Simulation summary

Crystal & System & Theory & Remark & Segregation-induced change in GB specific resistance [fΩ m²] & RA product [fΩ m²] & Average reflection probability R [%] & Area-normalised Landauer conductance, G/A [×10¹⁵ S/m²] \\
\hline
substitutional Sn on Al sites at the θ-CuAl$_{2}$ (101)[010] symmetric tilt boundary & solute coverage 1.08 atoms/nm² & r2SCAN + Landauer transport & this method missed its lab check on pure metals' clean boundaries; a lower structure of the clean boundary exists; may not be converged & 0.028 & 0.696 & 40.5 & 0.5811 \\